Task: estimate the ωB97M-V/SMD//B3LYP-D4 result for the aqueous cleavage of the Ge-O bond of GeH2(GeH3)-OH (a cluster model of germanium) by HF2⁻ (3 further explicit waters, etchant at 1 mol/L, associative path) (remark: this method missed its lab check; rough, as its top isn't a saddle).
Answer: maximum Gibbs energy rise from the reactants or any minimum to a later transition state at 25 °C 54.8 kJ/mol, log10 of the per-bond transition state theory rate in s⁻¹ at 25 °C in 1 M etchant 3.2 and log10 of the bimolecular Eyring rate constant per bond (L mol⁻¹ s⁻¹, 25 °C, dilute limit) 3.2

Task: estimate the LC-ωPBE-D3(BJ)/SMD//B3LYP-D4 result for the aqueous cleavage of the Zn-O bond of Zn(OH)(H2O)2-OGa(OH)2(H2O) (a cluster model of an oxide of In, Ga, Zn or Sn, such as IGZO or ITO) by acid hydrolysis with H3O⁺ (3 further explicit waters, etchant at 1 mol/L, hydrolysis) (remark: this method missed its lab check; the metal has fewer neighbors than in many solids, so may react far more easily than its film; the metal may hold too few waters; ωB97M-V's barriers on metals are below measured ones; forms with a further bridge, which can be much lower, were left out).
Answer: maximum Gibbs energy rise from the reactants or any minimum to a later transition state at 25 °C 16.5 kJ/mol and log10 of the per-bond transition state theory rate in s⁻¹ at 25 °C in 1 M etchant 9.9

Task: estimate the PBE0-D3(BJ)/SMD//B3LYP-D4 result for Ga–P bond scission in aqueous Ga(OH)2(H2O)-PH2, a molecular model of GaP, by H2O with the aid of NH3 (3 further explicit waters, etchant at 1 mol/L, hydrolysis) (remark: this method missed its lab check; the metal has fewer neighbors than in many solids, so may react far more easily than its film; the metal may hold too few waters; ωB97M-V's barriers on metals are below measured ones).
Answer: maximum Gibbs energy rise from the reactants or any minimum to a later transition state at 25 °C 74.1 kJ/mol and log10 of the per-bond transition state theory rate in s⁻¹ at 25 °C in 1 M etchant -0.2

Q: What does ωB97M-V/SMD//B3LYP-D4 give for the aqueous oxidation of the Si-As bond of SiH2(OH)-AsH2 (a cluster model of arsenic-doped silicon) by H2O2 (3 further explicit waters, etchant at 1 mol/L, an alternative to the lowest path found, multistep oxidation) (remark: this method missed its lab check; probably too high, as this functional overestimates saddles with a long O-O bond)?
A: The maximum Gibbs energy rise from the reactants or any minimum to a later transition state at 25 °C is 125.5 kJ/mol.

Q: What does LC-ωPBE-D3(BJ)/SMD//B3LYP-D4 give for the aqueous cleavage of the Sn-O bond of Sn(CH3)(OH)2-OSn(OH)2CH3 (a cluster model of a tin-oxo resist) by water (helped by NH3) (3 further explicit waters, etchant at 1 mol/L, hydrolysis) (remark: this method missed its lab check; rough, as its top isn't a saddle; the metal has fewer neighbors than in many solids, so may react far more easily than its film; the metal may hold too few waters; ωB97M-V's barriers on metals are below measured ones; forms with a further bridge, which can be much lower, were left out)?
A: The maximum Gibbs energy rise from the reactants or any minimum to a later transition state at 25 °C is 22.0 kJ/mol and the log10 of the per-bond transition state theory rate in s⁻¹ at 25 °C in 1 M etchant is 8.9.

Q: What does DLPNO-CCSD(T)/CBS//B3LYP-D4 plus ωB97M-V/SMD solvation give for the aqueous-phase hydrolysis of the Si-C linkage by H3O⁺ in the Si(CH3)3-CH3 cluster representing a low-κ organosilicate dielectric (3 further explicit waters, etchant at 1 mol/L, an alternative to the lowest path found, direct path with no adduct) (remark: this method missed its lab check; probably too high, as the hydronium must stay beside the bond)?
A: The maximum Gibbs energy rise from the reactants or any minimum to a later transition state at 25 °C is 172.5 kJ/mol.

Task: estimate the PBE0-D3(BJ)/SMD//B3LYP-D4 result for the Zr–O bond-breaking reaction of the ZrO2 model cluster Zr(OH)3-OZr(OH)3 with HO2⁻ (O–O bond retained) in water (3 further explicit waters, etchant at 1 mol/L, an alternative to the lowest path found, a path on which the metal first binds the new group) (remark: this method missed its lab check; the metal has fewer neighbors than in many solids, so may react far more easily than its film; the metal may hold too few waters; ωB97M-V's barriers on metals are below measured ones; forms with a further bridge, which can be much lower, were left out).
Answer: maximum Gibbs energy rise from the reactants or any minimum to a later transition state at 25 °C 43.3 kJ/mol

Task: estimate the ωB97M-V/SMD//B3LYP-D4 result for the aqueous cleavage of the Si-O bond of Si(CH3)3-OSiH3 (a cluster model of a low-k organosilicate) by acetic acid (3 further explicit waters, etchant at 1 mol/L, associative path) (remark: this method missed its lab check).
Answer: maximum Gibbs energy rise from the reactants or any minimum to a later transition state at 25 °C 115.3 kJ/mol, log10 of the per-bond transition state theory rate in s⁻¹ at 25 °C in 1 M etchant -7.4 and log10 of the bimolecular Eyring rate constant per bond (L mol⁻¹ s⁻¹, 25 °C, dilute limit) -7.4

Task: estimate the ωB97M-V/SMD//B3LYP-D4 result for the aqueous cleavage of the B-O bond of B(OH)2-OSi(OH)3 (a cluster model of borosilicate glass) by F⁻ (3 further explicit waters, etchant at 1 mol/L, associative path) (remark: this method missed its lab check).
Answer: maximum Gibbs energy rise from the reactants or any minimum to a later transition state at 25 °C 63.6 kJ/mol, log10 of the per-bond transition state theory rate in s⁻¹ at 25 °C in 1 M etchant 1.7 and log10 of the bimolecular Eyring rate constant per bond (L mol⁻¹ s⁻¹, 25 °C, dilute limit) 1.7

Task: estimate the LC-ωPBE-D3(BJ)/SMD//B3LYP-D4 result for the aqueous cleavage of the Si-C bond of Si(OH)F2-CH2SiH3 (a cluster model of SiC or SiCO) by water (3 further explicit waters, in pure water, associative path) (remark: this method missed its lab check).
Answer: maximum Gibbs energy rise from the reactants or any minimum to a later transition state at 25 °C 159.3 kJ/mol and log10 of the reaction rate per bond in 1/s from the Eyring equation for pure water at 25 °C -15.1

Q: What does LC-ωPBE-D3(BJ)/SMD//B3LYP-D4 give for Sn–O hydrolysis (cluster: Sn(OH)3-OSn(OH)3, model for: SnO2, reagent and solvent: water) (3 further explicit waters, in pure water, hydrolysis) (remark: this method missed its lab check; the metal has fewer neighbors than in many solids, so may react far more easily than its film; the metal may hold too few waters; ωB97M-V's barriers on metals are below measured ones; forms with a further bridge, which can be much lower, were left out)?
A: The maximum Gibbs energy rise from the reactants or any minimum to a later transition state at 25 °C is 44.8 kJ/mol and the log10 of the reaction rate per bond in 1/s from the Eyring equation for pure water at 25 °C is 4.9.

Q: What does ωB97M-V/SMD//B3LYP-D4 give for the rupture of the Si–N linkage upon NH2O⁻ attack on SiF3–NHSiH3 (a molecular model of silicon nitride) in aqueous media (3 further explicit waters, etchant at 1 mol/L, associative path) (remark: this method missed its lab check; ωB97M-V's Si-N barriers are far below those from measured etch rates)?
A: The maximum Gibbs energy rise from the reactants or any minimum to a later transition state at 25 °C is 37.6 kJ/mol and the log10 of the per-bond transition state theory rate in s⁻¹ at 25 °C in 1 M etchant is 6.2.

Task: estimate the ωB97M-V/SMD//B3LYP-D4 result for the aqueous cleavage of the Zn-O bond of Zn(OH)(H2O)2-OZn(OH)(H2O)2 (a cluster model of an oxide of In, Ga, Zn or Sn, such as IGZO or ITO) by NH2OH (by its O) (3 further explicit waters, etchant at 1 mol/L, a path on which the metal first binds the new group) (remark: this method missed its lab check; the metal has fewer neighbors than in many solids, so may react far more easily than its film; the metal may hold too few waters; ωB97M-V's barriers on metals are below measured ones; forms with a further bridge, which can be much lower, were left out).
Answer: overall free-energy barrier ΔG‡ (25 °C, largest climb from the reactants or any earlier minimum, even an off-pathway one) 41.5 kJ/mol and log10 of the per-bond transition state theory rate in s⁻¹ at 25 °C in 1 M etchant 5.5

Q: What does PBE0-D3(BJ)/SMD//B3LYP-D4 give for Si–Sn hydrolysis (cluster: Si(OH)3-SnH3, model for: SiGeSn, reagent and solvent: water) (3 further explicit waters, in pure water, an alternative to the lowest path found, associative path) (remark: this method missed its lab check)?
A: The maximum Gibbs energy rise from the reactants or any minimum to a later transition state at 25 °C is 59.8 kJ/mol.

Task: estimate the PBE0-D3(BJ)/SMD//B3LYP-D4 result for the aqueous oxidation of the Si-Si bond of Si(BH3⁻)(SiH3)(OH)-SiH3 (a cluster model of silicon with boron) by HO2⁻ (3 further explicit waters, etchant at 1 mol/L, multistep oxidation) (remark: this method missed its lab check; continuum solvation is poor at so high a charge).
Answer: maximum Gibbs energy rise from the reactants or any minimum to a later transition state at 25 °C 54.0 kJ/mol and log10 of the per-bond transition state theory rate in s⁻¹ at 25 °C in 1 M etchant 3.3

Task: estimate the PBE0-D3(BJ)/SMD//B3LYP-D4 result for the aqueous oxidation of the Si-P bond of SiH2(OH)-PH2 (a cluster model of phosphorus-doped silicon) by peracetic acid (3 further explicit waters, etchant at 1 mol/L, multistep oxidation) (remark: this method missed its lab check; B3LYP-D4 and ωB97M-V disagree, so the saddle may be misplaced).
Answer: maximum Gibbs energy rise from the reactants or any minimum to a later transition state at 25 °C 74.1 kJ/mol and log10 of the per-bond transition state theory rate in s⁻¹ at 25 °C in 1 M etchant -0.2

Task: estimate the r2SCAN-D4/SMD//B3LYP-D4 result for the aqueous cleavage of the Al-O bond of [Al(OH)3-OSi(OH)3]⁻ (a cluster model of a silicate of Al) by F⁻ (3 further explicit waters, etchant at 1 mol/L, a path on which the metal first binds the new group) (remark: this method missed its lab check; continuum solvation is poor at so high a charge; the metal has fewer neighbors than in many solids, so may react far more easily than its film; the metal may hold too few waters; ωB97M-V's barriers on metals are below measured ones; forms with a further bridge, which can be much lower, were left out).
Answer: maximum Gibbs energy rise from the reactants or any minimum to a later transition state at 25 °C 41.8 kJ/mol and log10 of the per-bond transition state theory rate in s⁻¹ at 25 °C in 1 M etchant 5.5

Task: estimate the LC-ωPBE-D3(BJ)/SMD//B3LYP-D4 result for the wet-etch step in which aqueous OH⁻ breaks the Zr-O bond of the ZrO2 cluster model Zr(OH)2F-OZr(OH)3 (3 further explicit waters, etchant at 1 mol/L, hydrolysis) (remark: this method missed its lab check; the metal has fewer neighbors than in many solids, so may react far more easily than its film; the metal may hold too few waters; ωB97M-V's barriers on metals are below measured ones; forms with a further bridge, which can be much lower, were left out).
Answer: maximum Gibbs energy rise from the reactants or any minimum to a later transition state at 25 °C 55.1 kJ/mol and log10 of the per-bond transition state theory rate in s⁻¹ at 25 °C in 1 M etchant 3.1

Task: estimate the ωB97M-V/C-PCM//B3LYP-D4 result for the reaction of H3O⁺(aq) with the GaN model cluster GaCl2(H2O)-NH2 that hydrolyzes the Ga–N bond (3 further explicit waters, etchant at 1 mol/L, hydrolysis) (remark: this method missed its lab check; the metal has fewer neighbors than in many solids, so may react far more easily than its film; the metal may hold too few waters; ωB97M-V's barriers on metals are below measured ones).
Answer: maximum Gibbs energy rise from the reactants or any minimum to a later transition state at 25 °C 54.7 kJ/mol and log10 of the per-bond transition state theory rate in s⁻¹ at 25 °C in 1 M etchant 3.2

Task: estimate the r2SCAN-D4/SMD//B3LYP-D4 result for Si–O bond scission in aqueous Si(OH)3-OSiH3, a molecular model of SiO2, by H2O with the aid of HF (3 further explicit waters, etchant at 1 mol/L, an alternative to the lowest path found, associative path) (remark: this method missed its lab check).
Answer: maximum Gibbs energy rise from the reactants or any minimum to a later transition state at 25 °C 79.9 kJ/mol

Q: What does ωB97M-V/C-PCM//B3LYP-D4 give for the aqueous cleavage of the Sn-O bond of Sn(CH3)(OH)2-OSn(OH)2CH3 (a cluster model of a tin-oxo resist) by acid hydrolysis with H3O⁺ (3 further explicit waters, etchant at 1 mol/L, hydrolysis) (remark: this method missed its lab check; rough, as its top isn't a saddle; the metal has fewer neighbors than in many solids, so may react far more easily than its film; the metal may hold too few waters; ωB97M-V's barriers on metals are below measured ones; forms with a further bridge, which can be much lower, were left out)?
A: The maximum Gibbs energy rise from the reactants or any minimum to a later transition state at 25 °C is 25.4 kJ/mol and the log10 of the per-bond transition state theory rate in s⁻¹ at 25 °C in 1 M etchant is 8.3.

Task: estimate the DLPNO-CCSD(T)/CBS//B3LYP-D4 plus ωB97M-V/SMD solvation result for the cleavage of the Si–Si bond in the Si cluster model Si(OH)3-SiH3 by HF in water (no further explicit waters, etchant at 1 mol/L, direct path with no adduct) (remark: this method missed its lab check).
Answer: maximum Gibbs energy rise from the reactants or any minimum to a later transition state at 25 °C 177.5 kJ/mol and log10 of the per-bond transition state theory rate in s⁻¹ at 25 °C in 1 M etchant -18.3

Task: estimate the LC-ωPBE-D3(BJ)/SMD//B3LYP-D4 result for aqueous Ge-Ge hydrolysis in SiGe modeled as the GeH(GeH3)(SiH3)-GeH3 cluster (3 further explicit waters, in pure water, direct path with no adduct) (remark: this method missed its lab check; a lower path may exist; ωB97M-V's barriers for Ge and SiGe are far above those from measured etch rates).
Answer: maximum Gibbs energy rise from the reactants or any minimum to a later transition state at 25 °C 188.7 kJ/mol and log10 of the reaction rate per bond in 1/s from the Eyring equation for pure water at 25 °C -20.3

Q: What does ωB97M-V/C-PCM//B3LYP-D4 give for the aqueous oxidation of the Si-Si bond of SiH2-SiH2 in the ring SiH2(SiH2)3 (a cluster model of amorphous silicon) by peracetic acid (3 further explicit waters, etchant at 1 mol/L, multistep oxidation) (remark: this method missed its lab check)?
A: The maximum Gibbs energy rise from the reactants or any minimum to a later transition state at 25 °C is 105.1 kJ/mol and the log10 of the per-bond transition state theory rate in s⁻¹ at 25 °C in 1 M etchant is -5.6.

Q: What does LC-ωPBE-D3(BJ)/SMD//B3LYP-D4 give for the aqueous cleavage of the Si-C bond of Si(OH)3-CH2SiH3 (a cluster model of SiC or SiCO) by water (4 further explicit waters, in pure water, an alternative to the lowest path found, dissociative path) (remark: this method missed its lab check; rough, as a constrained structure stands in for a saddle)?
A: The maximum Gibbs energy rise from the reactants or any minimum to a later transition state at 25 °C is 204.7 kJ/mol.

Q: What does ωB97M-V/SMD//B3LYP-D4 give for the rupture of the Si–N linkage upon HF2⁻ attack on Si(NH2)3–NHSiH3 (a molecular model of silicon nitride) in aqueous media (3 further explicit waters, etchant at 1 mol/L, associative path) (remark: this method missed its lab check; probably overstates the barrier, as another protonated group would leave first; ωB97M-V's Si-N barriers are far below those from measured etch rates)?
A: The maximum Gibbs energy rise from the reactants or any minimum to a later transition state at 25 °C is 65.0 kJ/mol, the log10 of the per-bond transition state theory rate in s⁻¹ at 25 °C in 1 M etchant is 1.4 and the log10 of the bimolecular Eyring rate constant per bond (L mol⁻¹ s⁻¹, 25 °C, dilute limit) is 5.7.

Q: What does LC-ωPBE-D3(BJ)/SMD//B3LYP-D4 give for the aqueous cleavage of the Si-O bond of Si(CH3)2(OSi(CH3)3)-OSi(CH3)3 by acid hydrolysis with H3O⁺ (3 further explicit waters, etchant at 1 mol/L, an alternative to the lowest path found, associative path) (remark: this method missed its lab check; probably too high, as the hydronium must stay beside the bond)?
A: The maximum Gibbs energy rise from the reactants or any minimum to a later transition state at 25 °C is 93.5 kJ/mol.

Q: What does r2SCAN-D4/SMD//B3LYP-D4 give for Ge–O bond scission by HCl in water for GeH(GeH3)2–OH (a cluster model of Ge) (3 further explicit waters, etchant at 1 mol/L, its parts already together, an alternative to the lowest path found, associative path) (remark: this method missed its lab check; rough, as a constrained structure stands in for a saddle)?
A: The maximum Gibbs energy rise from the reactants or any minimum to a later transition state at 25 °C is 40.7 kJ/mol.

Task: estimate the r2SCAN-D4/SMD//B3LYP-D4 result for the aqueous cleavage of the Si-O bond of SiH-O at a corner of the cage Si4O6, whose other corners bear H (a cluster model of hydrogen silsesquioxane) by acid hydrolysis with H3O⁺ (3 further explicit waters, etchant at 1 mol/L, associative path) (remark: this method missed its lab check; probably too high, as the hydronium must stay beside the bond).
Answer: maximum Gibbs energy rise from the reactants or any minimum to a later transition state at 25 °C 62.0 kJ/mol and log10 of the per-bond transition state theory rate in s⁻¹ at 25 °C in 1 M etchant 1.9

Q: What does r2SCAN-D4/SMD//B3LYP-D4 give for the aqueous cleavage of the Ge-Ge bond of Ge(OH)2-Ge on an edge of a ten-atom cage cut from germanium and capped with H, as on a (100) face (a cluster model of germanium) by HF (3 further explicit waters, etchant at 1 mol/L, associative path) (remark: this method missed its lab check; ωB97M-V's barriers for Ge and SiGe are far above those from measured etch rates)?
A: The maximum Gibbs energy rise from the reactants or any minimum to a later transition state at 25 °C is 112.2 kJ/mol and the log10 of the per-bond transition state theory rate in s⁻¹ at 25 °C in 1 M etchant is -6.9.

Task: estimate the LC-ωPBE-D3(BJ)/SMD//B3LYP-D4 result for the aqueous cleavage of the Si-O bond of Si(OH)3-OSi(OH)3 (a cluster model of SiO2) by OH⁻ (3 further explicit waters, etchant at 1 mol/L, associative path) (remark: this method missed its lab check).
Answer: maximum Gibbs energy rise from the reactants or any minimum to a later transition state at 25 °C 45.3 kJ/mol and log10 of the per-bond transition state theory rate in s⁻¹ at 25 °C in 1 M etchant 4.8

Task: estimate the LC-ωPBE-D3(BJ)/SMD//B3LYP-D4 result for the aqueous cleavage of the Ga-O bond of Ga(OH)2(H2O)-OGa(OH)2(H2O) (a cluster model of Ga2O3) by H2PO4⁻ (3 further explicit waters, etchant at 1 mol/L, an alternative to the lowest path found, a path on which the metal first binds the new group) (remark: this method missed its lab check; the metal has fewer neighbors than in many solids, so may react far more easily than its film; the metal may hold too few waters; ωB97M-V's barriers on metals are below measured ones; forms with a further bridge, which can be much lower, were left out).
Answer: maximum Gibbs energy rise from the reactants or any minimum to a later transition state at 25 °C 28.3 kJ/mol